First-principles data

Compound & Case & Functional & Remark & Br-Mg distance in the product between the atoms that were meant to bond [Å] & Equilibrium length of the newly formed S-O bond in the optimized product structure [Å] \\
\hline
MgO(100) at zero adsorbate coverage & ligand transfer O* + SOBr2 → O-SOBr* + Br*, which hands Br to a top Mg atom (originally bonded to 5 O), simulation cell with a 1.41 nm² cross-section parallel to the surface & r2SCAN+rVV10 & the ligand ends on another atom & 4.73 & 1.58 \\